First-principles data

Crystal, System, Theory, Remark, Result
α-quartz SiO2(0001) (9.7 geminal silanols nm⁻²), "band of the Si-O stretch of OH bonded to Si (3 modes per cell) at the reacting site before the step O-H* + SiMe3(NMe2) → O-SiMe3* + HNMe2, A_cell = 1.4 nm²", rev-vdW-DF2, "not checked against measurements; less sure, as it couples to atoms that were held", out-of-plane IR intensity per cell 80 km/mol
adsorbate-free Ru(0001), "band of the up-and-down vibration of H bonded to three Ru (one mode per cell) at the reacting site before the step NMe2* + H* → HNMe2 (earlier: HNMe2 dissociates at a bond to H), A_cell = 1.0 nm²", r2SCAN+rVV10, not checked against measurements, out-of-plane IR intensity per cell 0.1 km/mol
"Si(100)-(2×1), with one H on each dimer atom", "band of the symmetric Ru-C stretch of CH bonded to two C and Ru (mixed with the motion of the slab's own bonds; one mode per cell) at the reacting site after the step Si-H* + Ru(EtCp)(dmpd) → Si-Ru(EtCp)* + Hdmpd (dmpd = 2,4-dimethylpentadienyl), 1.2 nm² cell", r2SCAN+rVV10, "not checked against measurements; the product may have lower forms; less sure, as it couples to atoms that were held", out-of-plane IR intensity per cell 2.3 km/mol
"hydroxylated hexagonal La2O3(0001), with 10.0 OH per nm²", "band of the bend of OH bonded to two La (mixed with the bend of OH bonded to three La; one mode per cell) at the reacting site after the step O-H* + HfCl4 → O-HfCl3* + HCl, 1.2 nm² cell", r2SCAN+rVV10, "not checked against measurements; one of several forms of this termination; the product may have lower forms; less sure, as it couples to atoms that were held", out-of-plane IR intensity per cell 1.8 km/mol
β-Si3N4(0001) with 6.0 NH2 and 6.0 NH per nm², "band of the antisymmetric N-H stretch of hydrogen-bonded NH2 bonded to Si (mixed with the antisymmetric N-H stretch of weakly hydrogen-bonded NH2 bonded to Si; one mode per cell) at the reacting site after the step Ru(dmbd)(CO)3 → Ru(dmbd)(CO)2* + CO (dmbd = 2,3-dimethylbutadiene), 1.5 nm² cell", r2SCAN+rVV10, not checked against measurements; the product may have lower forms, out-of-plane IR intensity per cell 51 km/mol
amorphous HfO2 with 6.7 OH per nm², "band of the bend of OH bonded to two Hf (mixed with the symmetric Hf-O stretch of OH bonded to two Hf; the 7th highest in wavenumber of 7 such; one mode per cell) at the reacting site after the step O-HfCl3* + H2O → O-HfCl2(OH)* + HCl (earlier: HfCl4 binds at O-H and loses Cl as HCl), 1.2 nm² cell", r2SCAN+rVV10, "not checked against measurements; one small patch, and a learned potential made the glass; the product may have lower forms", out-of-plane IR intensity per cell 0.5 km/mol
adsorbate-free W(110), "band of the C-C stretch of CH bonded to two C and Ru (mixed with the bend of CH bonded to two C and Ru; the higher in wavenumber of 2 such; 2 modes per cell) at the reacting site after the step RuCp2 → Ru(C5H5)* + C5H5*, A_cell = 1.1 nm²", rev-vdW-DF2, not checked against measurements; the product may have lower forms, out-of-plane IR intensity per cell 0.2 km/mol
bare monoclinic ZrO2(-111), "band of the rock of CH3 bonded to Si (mixed with the antisymmetric Si-C stretch of CH3 bonded to Si; the lower in wavenumber of 2 such; 2 modes per cell) at the reacting site after the step SiMe3(NMe2) → SiMe3* + NMe2*, 1.3 nm² cell", GGA-PBEsol, "not checked against measurements; the product may have lower forms; rough, from few k-points", "infrared band strength per cell, summed over the two in-plane axes 94 km/mol"
adsorbate-free Ir(111), "band of the rock of CH3 bonded to C (mixed with the twist of CH2 bonded to C and Ir; the highest in wavenumber of 3 such; 2 modes per cell) at the reacting site after the step ZnEt* → Zn* + Et* (earlier: ZnEt2 dissociates at its bond to Et), A_cell = 1.0 nm²", GGA-PBEsol, not checked against measurements; the product may have lower forms, out-of-plane IR intensity per cell 0.1 km/mol
bare Mo(110), "band of the skeletal bend at CH bonded to two C and two Mo (the lower in wavenumber of 2 such; 2 modes per cell) at the reacting site before the step C5H5* + H* → CpH (earlier: CpH dissociates at a bond to H), 1.1 nm² cell", r2SCAN+rVV10, not checked against measurements, out-of-plane IR intensity per cell 0.0 km/mol
amorphous InGaZnO4 with 6.9 OH per nm², "band of the antisymmetric Si-C stretch of CH3 bonded to Si (mixed with the rock of CH3 bonded to Si; skeletal bend at Si bonded to two C and two O; one mode per cell) at the reacting site after the step O-H* + O-SiMe2(NMe2)* → (O)2SiMe2* + HNMe2 (earlier: SiMe2(NMe2)2 binds at O-H and loses NMe2 as HNMe2), 1.2 nm² cell", GGA-PBEsol, "not checked against measurements; one small patch, and a learned potential made the glass; the product may have lower forms; rough, from few k-points", "infrared band strength per cell, summed over the two in-plane axes 130 km/mol"
"AlN(10-10), with one OH on each top Al and one H on each top N", "band of the umbrella of CH3 bonded to Si (3 modes per cell) at the reacting site after the step O-H* + SiMe3(NMe2) → O-SiMe3* + HNMe2, 0.9 nm² cell", r2SCAN+rVV10, not checked against measurements; the product may have lower forms, out-of-plane IR intensity per cell 21 km/mol
bare GaN(10-10), "band of the skeletal bend at N bonded to two C, Ga and Hf (mixed with the skeletal bend at Ga bonded to four N; one mode per cell) at the reacting site after the step Hf(NMe2)4 → Hf(NMe2)3* + NMe2*, A_cell = 1.0 nm²", r2SCAN+rVV10, not checked against measurements; the product may have lower forms, out-of-plane IR intensity per cell 0.0 km/mol